DFT-LDA predicts that wurtzite GaN with Si on 18.8% of the cation sites and compensating vacancies on 6.25% of the cation sites (stress-free, one quasi-random Ga36Si9N48 cell) (remark: not checked against measurements) has a k_t² of 2.1 %.
ωB97M-V//ωB97X-D3(BJ) gives gaseous B(O)Me (name: methyloxoboron) a contribution of oxygen 2p atomic orbitals to the molecular orbital that loses an electron on vertical ionization of 75 %, a contribution of boron 2p atomic orbitals to the molecular orbital that loses an electron on vertical ionization of 15 %, a contribution of hydrogen 1s atomic orbitals to the molecular orbital that loses an electron on vertical ionization of 4 % and an RMS radius of the vertically ionized orbital of 1.2 Å.
HSE gives the self-trapped-hole peroxide state (q = +2) in amorphous InGaZnO4 quenched at 270 K/ps (on atoms within a few Å of an O site at the top of the valence band, originally bonded to Zn at 1.84 Å, Ga at 1.89 Å, Zn at 1.92 Å) (remark: a learned potential made the glass; not checked against measurements, and a related check on crystals missed; a single hole may be bound too weakly; one site in one model) an effective Hubbard correlation energy U of the defect of -0.09 eV.
PBEsol on rescaled r2SCAN geometries predicts that B bound to the Ru vacancy in RuSi (Pm-3m, cubic) (remark: not checked against measurements) has a common logarithm of the vacancy content per matrix atom that puts half of the B in B–vacancy complexes at 100 °C of -11.0, a common logarithm of the vacancy content per matrix atom that puts half of the B in B–vacancy complexes at 400 °C of -6.7 and a common logarithm of the vacancy content per matrix atom that puts half of the B in B–vacancy complexes at 800 °C of -4.7.
RPBE + transition-state theory with r2SCAN vibrations predicts that RhSi (Pnma, orthorhombic) (stoichiometric crystal) (remark: the same calculation in r2SCAN missed its lab check on diffusion in compounds; a lower path may exist) has an Ea of the formula-unit net-transport diffusivity (not tracer) at 300 °C, ∥ c of 4.83 eV, a common logarithm of the c-axis net-transport diffusivity (not the tracer value) of whole formula units in cm²/s at 100 °C of -62.0, a common logarithm of the c-axis net-transport diffusivity (not the tracer value) of whole formula units in cm²/s at 300 °C of -39.3 and a common logarithm of the c-axis net-transport diffusivity (not the tracer value) of whole formula units in cm²/s at 400 °C of -33.0.
r2SCAN on r2SCAN+rVV10 geometries gives a Cl atom (in ClMoO2; bonded to Mo) of the adsorbed product of the step MoO2Cl2 → MoO2Cl* + Cl* on clean monoclinic HfO2(-111) surface (coverage 0.76 per nm²) (remark: the product may have lower forms) a net Bader charge of the chlorine atom in the ground state of -0.46 e, a net Bader charge of the core-ionized chlorine atom, core-hole charge included of 0.14 e and a Bader electron gain ΔN of the adsorbate in response to core ionization (overestimates the transferred charge) of 0.33.
r2SCAN + harmonic transition-state theory gives O diffusing interstitially in TiSi2 (Cmcm, orthorhombic) (in the slowest direction, along [010]) (remark: not checked against measurements; most of the impurity would be trapped at vacancies, so a measured diffusivity would be lower; reaching this path from the most stable site may cost more) a log10 of the diffusion coefficient in m²/s at 100 °C of -20.7, a log10 of the diffusion coefficient in m²/s at 400 °C of -14.0, a log10 of the diffusion coefficient in m²/s at 800 °C of -11.0, an Arrhenius activation energy Ea of diffusion at 400 °C of 1.09 eV and a common logarithm of the diffusion frequency factor D₀ in m²/s at 400 °C of -5.9.
HSE06-D3(BJ)//r2SCAN+rVV10 predicts that the etch step (*O)2SiF2 + HF(g) + iPrOH(g) → (*O)SiF3 + *OH + CH3(CH(CH3)(OH))(g) (HF breaking the Si-O back bond, with iPrOH as the proton's relay; once the site has reacted with 1 HF) on amorphous SiO2 with a surface OH concentration of 4.1 × 10¹⁴ cm⁻² (at the Si that starts bonded to F at 1.57, F at 1.58, O at 1.60 and O at 1.61 Å, whose 1.61 Å bond breaks, 1.45 nm² cell) (remark: r2SCAN+rVV10 missed its lab check on barriers; one patch of a glass that a learned potential made; one site of one small amorphous model; the surface is metastable, as it has a lower form) has an activation barrier relative to the adsorbed reactants of 0.56 eV, a transition-state energy minus the sum of the isolated reactant energies of -0.94 eV, a reverse activation barrier with respect to the adsorbed final state of 0.31 eV and an overall reaction barrier, taken as the greatest climb from any state to a later one on the energy profile including desorption of 0.95 eV.
HSE06-D3(BJ)//r2SCAN+rVV10 gives the reaction Mo(MeCp)(CO)2(NO) → Mo(MeCp)(CO)(NO)* + CO (Mo(MeCp)(CO)2(NO) = dicarbonyl(methylcyclopentadienyl)(nitrosyl)molybdenum) at a full inhibitor layer of aniline (bound by aniline + OH* → C6H6N* + H2O; 4.5 per nm²) on amorphous Al2O3 with 7.2×10¹⁴ OH/cm² (1.11 nm² cell) (remark: not checked against measurements; a structure isn't fully relaxed; a surface atom is drawn up, over an unknown barrier; from a constrained structure, not a true saddle; one patch of a glass that a learned potential made; the slab has a lower form) a transition-state level, with the zero of energy at the separated reactants of 5.90 eV, an activation energy from the adsorbed state of 6.54 eV and a shift of the transition-state energy by the inhibitor, inhibited less uninhibited surface, each at its best site of 5.78 eV.
r²SCAN predicts that the N(i) defect in ordered Hf0.5Zr0.5O2 (Pc, monoclinic) (polar orthorhombic phase, Hf and Zr in alternate (001) planes, charge +3) (remark: such values missed their lab check) has an initial-state O 1s core-level shift ΔEB with respect to the perfect crystal for the atom at 3.3 Å from the defect centre of 0.41 eV, an oxygen 1s initial-state core-level shift (CLS) in binding energy with respect to the pristine crystal, for the one atom with the lower value among 2 inequivalent types 3.4 Å from the center of the defect of 0.56 eV, an initial-state chemical shift of the oxygen 1s binding energy, referenced to the perfect lattice, for the atom with the higher value of 2 distinct kinds lying 3.4 Å from the centre of the defect of 0.75 eV, an initial-state O 1s core-level shift ΔEB with respect to the perfect crystal for the atom at 3.7 Å from the defect centre of 0.71 eV and an initial-state O 1s core-level shift ΔEB with respect to the perfect crystal for the atom at 3.9 Å from the defect centre of 0.78 eV.
r²SCAN gives an O atom (bonded to 1 Ga and 3 Zn; 3.77 Å from the defect) at interstitial H (charge -1; as a hydroxyl; nearest metals Ga at 2.4 Å, Zn at 2.5 Å, Zn at 2.5 Å, Zn at 2.6 Å and Zn at 3.0 Å) in amorphous Ga-Zn-O with Ga:Zn = 1:5 (remark: such values missed their lab check; a learned potential made the glass; it may ionize in a larger cell; metals trap two of the electrons, and in HSE06 such forms are almost never as stable as charge +1; includes a lasting rearrangement of the glass) a ¹⁷O quadrupole coupling constant (C_Q) of 1.79 MHz and an EFG tensor asymmetry of 0.86.
rev-vdW-DF2 gives CH3CHNCH3 on the Al-terminated (100) surface of RuAl a change in zero-point vibrational energy (ZPVE) upon adsorption of 0.01 eV, a net adsorbate charge (Bader partitioning of the electron density) of -1.61 e, a work-function difference between the surface with and without the adsorbate, one adsorbate per 1.07 nm² of 0.02 eV and an upper end of the adsorbate's harmonic vibrational spectrum of 2986 cm⁻¹.
LAK on r2SCAN geometries gives β-Ga2O3 (space group C2/m) doped with 9.5×10²⁰ cm⁻³ Mo substituting for 2.5% of the Ga (periodic array of neutral dopants, site beside 6 O, at the undoped r2SCAN lattice, no spin-orbit coupling) (remark: not checked against measurements) a mean energy of the minority-spin Mo d level in the conduction band (above the valence band edge) of 5.76 eV, a bottom of the minority-spin Mo d level in the conduction band (above the valence band edge) of 5.48 eV, a top of the minority-spin Mo d level in the conduction band (above the valence band edge) of 6.04 eV, an occupancy f of the Mo-d level in the CB (minority spin) of 0.0 % and a share on Mo of the minority-spin Mo d level in the conduction band of 68 %.
RPBE//r2SCAN+rVV10 predicts that an inhibitor layer of tris(dimethylamino)(methyl)silane (bound by SiMe(NMe2)3 → SiC7H20N3* + ½ H2) on pristine Cu(111) (1.48 nm² cell) (remark: r2SCAN+rVV10 missed its lab check on layers' densities and losses; the full layer is unfavourable at 200 °C and 100 Pa; this layer may not form) has a reaction energy per added molecule from 1.3 to 2 per nm² of 2.29 eV and a reaction energy per added molecule from 2 to 2.7 per nm² of 3.73 eV.
r2SCAN+rVV10 gives the etch step H2O2(g) → H2O (near the surface, with no covalent bond to it) + O (on the site's own Ge and its neighbour Si), with the surface's Ge-Si (the named bond) parted (the first reaction of H2O2 near the Ge-Si dimer bond of (*Si)2(*SiH)GeH) on (100)-(2×1) Si0.5Ge0.5 with one H on each dimer atom (at a site where one Si atom starts bonded to H at 1.49, Ge at 2.38, Ge at 2.39, Ge at 2.44 Å, 1.22 nm² cell) (remark: not checked against measurements; one random arrangement of the alloy) an initial-state adsorption energy E_ads (negative values indicate binding) of -0.26 eV and a reaction energy from the separated reactants to the product of -4.75 eV.
CCSD(T)//ωB97X-D3(BJ) gives the gas-phase silylation Ir(CH2CHCHCH2)Cp + SiH4 → Ir(CH2CHCHCH2)(SiH3) + CpH (remark: not checked against measurements) a H(products) − H(reactants) at 298 K of 208.7 kJ mol⁻¹.